Simulation summary

[HSE06 hybrid DFT] Ba2CuPO (P6_3/mmc): calculated min. direct gap = 1.23 eV
[HSE06 hybrid DFT] Hg2Zn2(SO4)3 (Cmcm): calculated bandgap = 3.9 eV
[GGA-PBEsol] vanadium zinc carbide (V2ZnC) (P6_3/mmc): resistivity of a square wire of width 8 nm at room temperature = 72.3 uOhm cm
[rev-vdW-DF2] NbOBr2F (Imm2): D_calc = 3.91 g/cm³